crystal & system & theory & remark & activation energy relative to the molecule's lowest-energy state next to the bond [eV] \\
\hline
densified non-crystalline SiO$_2$ & reaction Si-O + NH3 → Si-NH2 + H-O of one molecule with one Si-O bond, scission of one 1.63 Å bond chosen for its low-energy product, with 4 O around the attacked silicon and 2 Si subtending 138° at the leaving oxygen & rev-vdW-DF2 on r²SCAN+rVV10 geometries & barely checked against measurements; the glass is a bond-switching model; other bonds change too; probably about 0.2 eV too low, to judge by coupled cluster on molecules; includes the molecule's move from another atom, where it may react more easily & 0.88 \\